Computed values

Zr2Au2Ga3 (Cmcm) by r²SCAN → interband part of Im ε(ω) at a photon energy of 3 eV 16, interband part of Im ε(ω) at a photon energy of 5 eV 10
Y6Pt13Ga4 (Im-3m) by r²SCAN → interband part of Im ε(ω) at a photon energy of 3 eV 17, interband part of Im ε(ω) at a photon energy of 5 eV 6.9
MgZr2Co2 (P4/mbm) by r²SCAN → interband part of Im ε(ω) at a photon energy of 3 eV 19, interband part of Im ε(ω) at a photon energy of 5 eV 7.4
Sr2Ir3PtSi4 (P-4m2, no. 115) by r²SCAN → interband part of Im ε(ω) at a photon energy of 0.5 eV 64, interband part of Im ε(ω) at a photon energy of 0.75 eV 49, interband part of Im ε(ω) at a photon energy of 1 eV 43, interband part of Im ε(ω) at a photon energy of 1.25 eV 40, interband part of Im ε(ω) at a photon energy of 1.5 eV 24, interband part of Im ε(ω) at a photon energy of 2 eV 10
Sr2Mg2Zn (C2/c, no. 15) by r²SCAN → interband part of Im ε(ω) at a photon energy of 0.5 eV 75, interband part of Im ε(ω) at a photon energy of 0.75 eV 50, interband part of Im ε(ω) at a photon energy of 1 eV 38, interband part of Im ε(ω) at a photon energy of 1.25 eV 24, interband part of Im ε(ω) at a photon energy of 1.5 eV 16, interband part of Im ε(ω) at a photon energy of 2 eV 11
Zr4AuC3 (P63/mmc, no. 194) by r²SCAN → interband part of Im ε(ω) at a photon energy of 0.5 eV 45, interband part of Im ε(ω) at a photon energy of 0.75 eV 37, interband part of Im ε(ω) at a photon energy of 1 eV 30, interband part of Im ε(ω) at a photon energy of 1.25 eV 32, interband part of Im ε(ω) at a photon energy of 1.5 eV 19, interband part of Im ε(ω) at a photon energy of 2 eV 17
La2RhIrAl4 (Amm2, no. 38) by r²SCAN → interband part of Im ε(ω) at a photon energy of 0.5 eV 57, interband part of Im ε(ω) at a photon energy of 0.75 eV 41, interband part of Im ε(ω) at a photon energy of 1 eV 29, interband part of Im ε(ω) at a photon energy of 1.25 eV 25, interband part of Im ε(ω) at a photon energy of 1.5 eV 23, interband part of Im ε(ω) at a photon energy of 2 eV 16
HfTa3N6 (P21/m, no. 11) by r²SCAN → interband part of Im ε(ω) at a photon energy of 3 eV 9.0, interband part of Im ε(ω) at a photon energy of 5 eV 9.2
Mg3Rh4Ge (P4/mmm, no. 123) by r²SCAN → interband part of Im ε(ω) at a photon energy of 0.5 eV 22, interband part of Im ε(ω) at a photon energy of 0.75 eV 20, interband part of Im ε(ω) at a photon energy of 1 eV 18, interband part of Im ε(ω) at a photon energy of 1.25 eV 17, interband part of Im ε(ω) at a photon energy of 1.5 eV 18, interband part of Im ε(ω) at a photon energy of 2 eV 18
Sc3Hf2N4 (C2/m, no. 12) by r²SCAN → interband part of Im ε(ω) at a photon energy of 3 eV 5.0, interband part of Im ε(ω) at a photon energy of 5 eV 5.1
Mg2TiRh5B2 (P4/mbm, no. 127) by r²SCAN → interband part of Im ε(ω) at a photon energy of 0.5 eV 86, interband part of Im ε(ω) at a photon energy of 0.75 eV 43, interband part of Im ε(ω) at a photon energy of 1 eV 24, interband part of Im ε(ω) at a photon energy of 1.25 eV 20, interband part of Im ε(ω) at a photon energy of 1.5 eV 18, interband part of Im ε(ω) at a photon energy of 2 eV 17
Pd5AuGe (P4/mmm, no. 123) by r²SCAN → interband part of Im ε(ω) at a photon energy of 3 eV 12, interband part of Im ε(ω) at a photon energy of 5 eV 5.5
La2AgAu6 (P-3m1, no. 164) by r²SCAN → interband part of Im ε(ω) at a photon energy of 0.5 eV 70, interband part of Im ε(ω) at a photon energy of 0.75 eV 40, interband part of Im ε(ω) at a photon energy of 1 eV 24, interband part of Im ε(ω) at a photon energy of 1.25 eV 24, interband part of Im ε(ω) at a photon energy of 1.5 eV 22, interband part of Im ε(ω) at a photon energy of 2 eV 12
Ca2InSn3 (Cmmm, no. 65) by r²SCAN → interband part of Im ε(ω) at a photon energy of 3 eV 8.6, interband part of Im ε(ω) at a photon energy of 5 eV 4.8
SrMg3Ag (P21/m, no. 11) by r²SCAN → interband part of Im ε(ω) at a photon energy of 3 eV 5.0, interband part of Im ε(ω) at a photon energy of 5 eV 1.4
La4SiTe2Se (P2/m) by r2SCAN+rVV10 → interband part of Im ε(ω) at a photon energy of 3 eV 6.2, interband part of Im ε(ω) at a photon energy of 5 eV 9.0
VRu3Si2 (P4/mmm, no. 123) by r²SCAN → interband part of Im ε(ω) at a photon energy of 3 eV 25, interband part of Im ε(ω) at a photon energy of 5 eV 10
MgRh3Sn2 (Cmmm, no. 65) by r²SCAN → interband part of Im ε(ω) at a photon energy of 3 eV 11, interband part of Im ε(ω) at a photon energy of 5 eV 8.9
ScMgAg3 (Cmcm, no. 63) by r²SCAN → interband part of Im ε(ω) at a photon energy of 3 eV 8.2, interband part of Im ε(ω) at a photon energy of 5 eV 6.0
Sr2AgZn3Ge4 (P-4m2, no. 115) by r²SCAN → interband part of Im ε(ω) at a photon energy of 0.5 eV 74, interband part of Im ε(ω) at a photon energy of 0.75 eV 39, interband part of Im ε(ω) at a photon energy of 1 eV 23, interband part of Im ε(ω) at a photon energy of 1.25 eV 13, interband part of Im ε(ω) at a photon energy of 1.5 eV 9.1, interband part of Im ε(ω) at a photon energy of 2 eV 14
SrRhPdSn2 (P4/nmm, no. 129) by r²SCAN → interband part of Im ε(ω) at a photon energy of 3 eV 5.8, interband part of Im ε(ω) at a photon energy of 5 eV 6.2
Er2Ru3Si5 (Ibam, no. 72) by r²SCAN → interband part of Im ε(ω) at a photon energy of 3 eV 13, interband part of Im ε(ω) at a photon energy of 5 eV 13
Ti4PdZn (P4/mmm, no. 123) by r²SCAN → interband part of Im ε(ω) at a photon energy of 0.5 eV 45, interband part of Im ε(ω) at a photon energy of 0.75 eV 33, interband part of Im ε(ω) at a photon energy of 1 eV 34, interband part of Im ε(ω) at a photon energy of 1.25 eV 35, interband part of Im ε(ω) at a photon energy of 1.5 eV 36, interband part of Im ε(ω) at a photon energy of 2 eV 25
PtCuZn2 (I4/mmm, no. 139) by r²SCAN → interband part of Im ε(ω) at a photon energy of 3 eV 8.0, interband part of Im ε(ω) at a photon energy of 5 eV 7.4
HfTi4Ta3N8 (R-3m, no. 166) by r²SCAN → interband part of Im ε(ω) at a photon energy of 3 eV 2.3, interband part of Im ε(ω) at a photon energy of 5 eV 4.4
La6InSb (P4/mmm, no. 123) by r²SCAN → interband part of Im ε(ω) at a photon energy of 0.5 eV 65, interband part of Im ε(ω) at a photon energy of 0.75 eV 54, interband part of Im ε(ω) at a photon energy of 1 eV 50, interband part of Im ε(ω) at a photon energy of 1.25 eV 45, interband part of Im ε(ω) at a photon energy of 1.5 eV 30, interband part of Im ε(ω) at a photon energy of 2 eV 17
CaIrZn3 (P4/nmm, no. 129) by r²SCAN → interband part of Im ε(ω) at a photon energy of 0.5 eV 15, interband part of Im ε(ω) at a photon energy of 0.75 eV 7.7, interband part of Im ε(ω) at a photon energy of 1 eV 8.9, interband part of Im ε(ω) at a photon energy of 1.25 eV 14, interband part of Im ε(ω) at a photon energy of 1.5 eV 25, interband part of Im ε(ω) at a photon energy of 2 eV 23
Mg4IrGe (C2/c, no. 15) by r²SCAN → interband part of Im ε(ω) at a photon energy of 3 eV 12, interband part of Im ε(ω) at a photon energy of 5 eV 6.0
La2Ir2Pt2P3 (I-4m2, no. 119) by r²SCAN → interband part of Im ε(ω) at a photon energy of 0.5 eV 18, interband part of Im ε(ω) at a photon energy of 0.75 eV 12, interband part of Im ε(ω) at a photon energy of 1 eV 10, interband part of Im ε(ω) at a photon energy of 1.25 eV 18, interband part of Im ε(ω) at a photon energy of 1.5 eV 21, interband part of Im ε(ω) at a photon energy of 2 eV 14
Ca2Pt7AlP3 (I-4m2, no. 119) by r²SCAN → interband part of Im ε(ω) at a photon energy of 3 eV 11, interband part of Im ε(ω) at a photon energy of 5 eV 7.3
Ni5CuZn3 (P-62m) by r²SCAN → interband part of Im ε(ω) at a photon energy of 0.5 eV 51, interband part of Im ε(ω) at a photon energy of 0.75 eV 45, interband part of Im ε(ω) at a photon energy of 1 eV 33, interband part of Im ε(ω) at a photon energy of 1.25 eV 29, interband part of Im ε(ω) at a photon energy of 1.5 eV 25, interband part of Im ε(ω) at a photon energy of 2 eV 15
YRh2Al2 (P4/nmm, no. 129) by r²SCAN → interband part of Im ε(ω) at a photon energy of 3 eV 9.8, interband part of Im ε(ω) at a photon energy of 5 eV 5.5